Computed values

At the r²SCAN+U level, monoclinic La<sub>2</sub>VMoO<sub>6</sub> (P2<sub>1</sub>/c, monoclinic) shows a maximum on-site magnetic moment of 1.62 Bohr magnetons, a saturation magnetic polarisation J<sub>s</sub> of 0.00 T and a lowest energy among non-FM spin configurations, referenced to FM of -61 meV per magnetic atom. According to HSE06, xenotime-type scandium arsenate has a net magnetization of 0.00 μB/atom. According to r²SCAN, GdMg2Cu3 (P4/nmm) has an atomic volume of 17.4 Å3/atom. According to r²SCAN, triclinic Ca<sub>3</sub>Mn<sub>4</sub>N<sub>7</sub> (P1, triclinic) has an atomic volume of 11.1 Å3/atom.